DFT results

Formula & System & Functional & Remark & Result \\
\hline
product-side complex along the gas-phase abstraction path from Nb(CH$_3$)$_3$Cl$_2$ + SiH$_3$ to Nb(CH$_3$)$_3$Cl + SiH$_3$Cl & multiplicity = 2 & ωB97X-D3(BJ) & - & net spin population on the first reactant's atoms 0.89 \\
a-InGaZnO$_4$ cooled at a rate of 3 × 10¹² K/s & Ga atom (neighbours O at 1.87, 1.89, 1.93 and 2.01 Å; H at 1.71 Å; nearest metal Zn at 2.75 Å; 1.71 Å from the defect) at an O vacancy holding one H (charge +1; as H on metal; the missing O was bonded to 1 In, 1 Ga and 2 Zn; nearest metals Zn at 1.7 Å, Zn at 1.8 Å, Ga at 2.1 Å, In at 3.0 Å and Zn at 3.2 Å) & LAK ΔSCF on r²SCAN geometries & not checked against measurements; a learned potential made the glass; includes a lasting rearrangement of the glass; without the cell's charged background, about 0.2 eV higher per unit of positive charge & core-level Ga 2p binding-energy shift (relative to its element's mean in the defect-free film) 0.24 eV \\
HfO$_2$ (amorphous, 6.7 surface OH per nm²) & surface Hf atom (bonded to 6 O, and to Cl of the adsorbate; 3.1 Å below the adsorbate-free surface's top heavy atom) beside intact adsorbed HfCl4, surface coverage 0.84 nm⁻² & PBEsol ΔSCF on r²SCAN+rVV10 geometries & its lab check passed, but had no case like this; one small patch, and a learned potential made the glass; less sure for a transition metal in a compound & core-level Hf 4f7/2 binding-energy shift (relative to the substrate's own line) 0.50 eV \\
a-Al$_2$O$_3$ with an OH site density of 7.2 sites/nm² & reaction O-H* + MoO2Cl2 → O-MoO2Cl* + HCl at a full inhibitor layer of (diethylamino)trimethylsilane (bound by SiMe3(NEt2) + H* → SiC3H9* + C4H11N; 2.7 per nm²), 10 Pa gas pressure, 1.11 nm² cell & transition-state theory on ωB97M-V//r²SCAN+rVV10 & not checked against measurements; one patch of a glass that a learned potential made; the slab has a lower form; with estimated vibrations & Arrhenius activation energy of the reaction from the adsorbed state (400 °C) 0.78 eV; log10 of the rate constant of the reaction from the adsorbed state in s⁻¹ (400 °C) 7.4; log10 of the reverse rate constant in s⁻¹ (400 °C) 8.3; log10 of the reaction probability per collision (400 °C) -6.4 \\
CO on Rh(111) with 4.0 preadsorbed C atoms per nm² & slab cell with a surface area of 1.01 nm² & RPBE//rev-vdW-DF2 & the same calculation in rev-vdW-DF2 missed its lab check on clean surfaces & adsorption energy (negative if bound) -1.42 eV; change in adsorption energy from the clean surface (positive if weaker) 0.17 eV \\
gas-phase reaction CoBr2 + SiH4 → CoHBr + SiH3Br & - & transition-state theory on CCSD(T)//PBE0-D3(BJ) & not checked against measurements; the saddle lies below the separated products; oxidative addition wasn't searched & log10 of the rate per molecule in s⁻¹ under 100 Pa of the co-reactant (200 °C) -4.6; log10 of the rate per molecule in s⁻¹ under 100 Pa of the co-reactant (300 °C) -3.1; log10 of the rate per molecule in s⁻¹ under 100 Pa of the co-reactant (400 °C) -2.0 \\
chlorine-terminated Si(001)-2×1 surface & reaction PH3(g) + Cl* → PH2* + HCl(g) (exchange with a surface group; the two bonds swap partners) at a surface Si atom, in-plane supercell area 2.36 nm² & transition-state theory on HSE06-D3(BJ)//r²SCAN+rVV10 & not checked against measurements & log10 of the rate of crossing the barrier in s⁻¹ (from the gas at 1 Torr, per free site, 400 °C) -3.2; log10 of the rate of crossing the barrier in s⁻¹ (from the gas at 1 Torr, per free site, 600 °C) -1.9; log10 of the rate of crossing the barrier in s⁻¹ (from the gas at 1 Torr, per free site, 800 °C) -1.0; log10 of the rate of crossing the barrier in s⁻¹ (from the gas at 1 Torr, per free site, 1000 °C) -0.4 \\
silanol-terminated SiO$_2$ (α-cristobalite, (101) face) with 4.9 single ≡Si–OH sites per nm² & N atom (in a molecule with no bond to the surface; bonded to H, C and Si; accepting an H bond from O, donating an H bond to O; one of 2 alike) of intact adsorbed SiH2(NHtBu)2, surface coverage 0.61 nm⁻² & r²SCAN ΔSCF on r²SCAN+rVV10 geometries & not checked against measurements & core-level N 1s binding-energy shift (relative to N bonded to H, C and Si in gaseous SiH2(NHtBu)2) 0.61 eV; initial-state part of the N 1s shift (relative to N bonded to H, C and Si in gaseous SiH2(NHtBu)2) 1.35 eV; final-state (screening) part of the N 1s shift (relative to N bonded to H, C and Si in gaseous SiH2(NHtBu)2) -0.74 eV \\
Ru(0001)-supported Al3 cluster & lowest-energy structure lying parallel to the surface & r²SCAN+rVV10 & - & shortest Al-Al distance within the cluster 2.73 Å; shortest distance to a surface Ru atom 2.50 Å; net Bader charge on the cluster 3.39 e; net Hirshfeld spin moment on the cluster 0.0 μB; adhesion energy against the free cluster frozen in this shape (positive if bound) 10.01 eV \\
first intermediate in the aqueous cleavage of the B-N bond of B(NH2)(OH)-NHB(NH2)2 (a cluster model of boron nitride) by OH⁻ & 3 further explicit waters, etchant at 1 mol/L, associative path; at this point: adduct & B3LYP-D4/C-PCM & - & B-N distance (bond to the leaving group) 1.522 Å \\
polar orthorhombic (Pca21) ZrO$_2$ with Ce on 6.25% of the cation sites & uniform switching with polar-spacer interchange, (111) film, ε$_{biax}$ = +3%, one quasirandom Zr$_{30}$Ce$_2$O$_{64}$ cell & DFT (LDA) & not checked against measurements & switching barrier 7.4 meV per formula unit; energy of the reversed state relative to the start, with the dopants left in place 0.0 meV per formula unit; spontaneous polarization (half the charge switched along c) 43.8 μC/cm² \\
isolated neutral Be–Pb diatomic system & lowest state identified, atoms colliding head-on, vs. initial relative kinetic energy & scalar-relativistic LDA & not checked against measurements & distance of closest approach (at 300 eV) 0.619 Å; distance of closest approach (at 1000 eV) 0.4059 Å; distance of closest approach (at 3000 eV) 0.2596 Å \\